Computed values

Task: estimate the r2SCAN meta-GGA result for a substitutional P impurity at the B site (PB) in cubic BAs.
Answer: Q_Bader(P), q = +2 -0.24 e, Q_Bader(P), q = +1 -0.23 e and Q_Bader(P), q = 0 -0.20 e

Task: estimate the scalar-relativistic CCSD(T) result for an isolated neutral Xe–Tl atom pair (lowest-energy state found, separate α and β spatial orbitals) (remark: less sure, as one determinant describes the pair poorly; unlike r2SCAN's).
Answer: net number of unpaired spins at a separation of 0.8 Å 3

Task: estimate the r²SCAN ΔSCF result for a vacancy of O in Si2N2O (Cmc21) (charge +2, atom: O with 2 Si at 1.62 Å, 3.3 Å from the defect) (remark: such values missed their lab check).
Answer: O 1s BE shift vs. pristine crystal 1.31 eV, initial-state component of the oxygen 1s XPS chemical shift, referenced to the defect-free host 1.30 eV and screening contribution to the O 1s binding-energy shift with respect to the pristine crystal 0.01 eV

Q: What does r2SCAN meta-GGA give for a Zn atom (bonded to 4 O at 1.95 to 2.01 Å) in amorphous InGaZnO₄ with a low mass density of 5.53 g cm⁻³ (quenched structure 6, no defects) (remark: such values missed their lab check; a learned potential made the glass)?
A: The ⁶⁷Zn quadrupolar coupling constant C_Q is 14.4 MHz and the asymmetry parameter η of the electric field gradient tensor is 0.08.

Q: What does HSE06 on r²SCAN+rVV10 geometries give for w-AlN:Sc with Sc at 50% of cation sites (zero external stress, single Al₂₄Sc₂₄N₄₈ SQS cell, lowest-lying free (unconstrained) switching path found, 48-f.u. cell) (remark: the saddle is unconfirmed)?
A: The calculated VBM–CBM gap (at the transition state) is 2.3 eV.

Task: estimate the PBEsol ΔSCF on r²SCAN+rVV10 geometries result for a Cl atom (in Cl3Hf; bonded to Hf; Cl-Hf 2.35 Å; one of 2 alike) of the adsorbed product of the step O-H* + HfCl4 → O-HfCl3* + HCl on hydroxylated anatase TiO₂(001) surface (4.7 terminal OH/nm²) (coverage = 0.78/nm2) (remark: its lab check passed, but had no case like this; the real surface's full reconstruction is left out; the product may have lower forms).
Answer: Cl 2p3/2 XPS peak position on a binding-energy scale zeroed at the adsorbate-free surface's vacuum level and calibrated with one measured line 203.81 eV

Task: estimate the RPBE//r²SCAN+rVV10 result for H2 adsorbed on a full inhibitor layer of methanesulfonic acid (bound by MeSO3H → CH3SO3* + ½ H2; 5.7 per nm²) on clean ruthenium (0001) surface (supercell area of 1.57 nm²) (remark: r2SCAN+rVV10 missed its lab check on layers' densities and losses; the reference surface relaxed to a lower form).
Answer: molecular adsorption energy (negative if bound) -0.16 eV

Q: What does CCSD(T)//ωB97X-D3(BJ) give for the gas-phase dissociative electron attachment e⁻ + CF3CH2CHF2 → CHF2CH2⁻ (as loosely held pieces) + CF3 (parent molecule: 1,1,1,3,3-pentafluoropropane) (remark: not checked against measurements)?
A: The thermochemical onset at 0 K is 2.35 eV.

Task: estimate the r2SCAN meta-GGA result for a substitutional Rh impurity at the Hf site (RhHf) in HfZrO₄ (Pc) (ferroelectric orthorhombic phase with alternating (001) planes of Hf and Zr, q = -3).
Answer: Bader charge of one Hf atom 3.7 Å from the defect center 2.64 e, Bader charge of one Zr atom 4.1 Å from the defect center 2.64 e and Bader charge of one Zr atom 4.4 Å from the defect center 2.63 e

Task: estimate the rev-vdW-DF2//r²SCAN+rVV10 result for the removal of one surface atom as Cu(g) on Cu(110) surface carrying 2.8 adsorbed fluorine atoms per nm², with no termination before adsorption (cell area 0.72 nm²) (remark: not checked against measurements; an upper bound).
Answer: E_rem, lowest value among the sites found, any ligands sourced from the surface 4.02 eV

Q: What does rev-vdW-DF2 give for SiH(CH3)3 adsorbed on Ir(111) precovered with 7.8 CH3 per nm² (1.03 nm² cell)?
A: The intramolecular C–Si bond length of the adsorbed species is 1.88 angstrom and the intramolecular Si–H bond length of the adsorbed species is 1.50 angstrom.

Q: What does r2SCAN meta-GGA give for Au substituting for Si at the Σ7 (321)[-111] symmetric tilt grain boundary in diamond-cubic Si (substituting on the most open Si site, charge 0, one solute atom per 1.66 nm²) (remark: not checked against measurements)?
A: The segregation energy ΔE_seg from a bulk Si substitutional site (negative if bound) is -0.93 eV.

Q: What does harmonic transition-state theory on optB88-vdW//rev-vdW-DF2 give for the reaction Hf(CH3NCH2)(N(CH3)2)3* → Hf(N(CH3)2)3* + CH3NCH2* on Hf/N-terminated HfN(100) (remark: the same calculation in rev-vdW-DF2 missed its lab check on barriers; the program warned about an electronic state; no saddle, as the path falls straight to the products)?
A: The base-10 logarithm of the forward reaction rate constant in s⁻¹ at 200 °C is 0.0, the base-10 logarithm of the forward reaction rate constant in s⁻¹ at 300 °C is 2.3, the base-10 logarithm of the forward reaction rate constant in s⁻¹ at 400 °C is 3.9 and the log10 of the reverse rate constant in s⁻¹ at 300 °C, per site at unit coverages is 5.4.

Q: What does r²SCAN-D4//ωB97X-D3(BJ) give for the gas-phase ion-pair formation e⁻ + AlHF2 → AlHF⁺ + F⁻ + e⁻ (remark: not checked against measurements)?
A: The thermochemical onset at 0 K is 11.24 eV.

Task: estimate the RPBE//rev-vdW-DF2 result for Si2H6 adsorbed on Co/Si-terminated CoSi(100) (remark: the same calculation in rev-vdW-DF2 missed its lab check on binding energies; some starts fell apart, so it may be short-lived).
Answer: harmonic free energy of adsorption at 10 Pa and 200 °C -0.07 eV, harmonic free energy of adsorption at 10 Pa and 300 °C 0.19 eV and harmonic free energy of adsorption at 10 Pa and 400 °C 0.45 eV

Q: What does scalar-relativistic ωB97M-V give for an isolated neutral Zr–Pb atom pair (state: lowest found, energy reference: free atoms) (remark: not checked against measurements; lacks spin-orbit coupling, which matters here)?
A: The potential energy of interaction with the atoms 1.8 Å apart is 11.50 eV, the potential energy of interaction with the atoms 2 Å apart is 4.138 eV, the potential energy of interaction with the atoms 2.2 Å apart is 0.694 eV, the potential energy of interaction with the atoms 2.4 Å apart is -0.737 eV and the potential energy of interaction with the atoms 2.6 Å apart is -1.456 eV.